First-principles data

Crystal, Symmetry, System, Functional, Remark, Result
Ba-Mg-Ga-Sn compound BaMgGaSn2, I-4m2, "(100) slab, 4.7 Å slab", MS0, -, calculated Eg 0.0 eV
Sc5In3N8 (scandium indium nitride), R3m, "substitutional aluminum impurity at the indium site (site 1 of 3), sublattice concentration 1/9", DFT-PBEsol, -, calculated largest Eg near the Fermi energy 0.717 eV; calculated occupied-unoccupied gap 0.717 eV
Cu-Sn compound Cu2Sn3, -, "(0001) slab, roughly 8 Å in thickness, outermost Cu sites occupied by Au", rev-vdW-DF2, -, work function φ 4.6 eV
HfTiF6, Fm-3m, "La substituting for Hf, 1 in 4", DFT-PBEsol, -, electronic DOS in a window of about ±0.4 eV centered on the Fermi energy 0.441 states/eV per atom; DOS spin polarization near EF 99.15 %; net magnetic moment of the simulation cell (spin only) 7 Bohr magnetons; maximum local spin moment 1.323 Bohr magnetons
LaPdMnGe2 (lanthanum palladium manganese germanide), I-4m2, "(100) slab, 8.5 Å slab", DFT-PBEsol, -, surface energy per unit area 1.5 J m⁻²
La-Y-Al compound LaY5Al4, P4/mmm, "neutral missing lanthanum atom, 40-atom supercell, referenced to the pure elements", r2SCAN+SOC, doubtful: it includes the strain energy of another functional's geometry, ΔEf 1.5 eV
Ta-Ru compound Ta5Ru, P4/mmm, "(110) slab, 6.8 Å slab", DFT (r2SCAN), -, calculated Eg 0.0 eV
Rh-Cu compound Rh4Cu5, I4/mmm, -, DFT (LDA), -, reflectivity R(λ = 589 nm) 69.75 %; n at 589 nm 2.763; optical constant k at λ = 589 nm 4.730; n at 193 nm 1.080; optical constant k at λ = 193 nm 1.809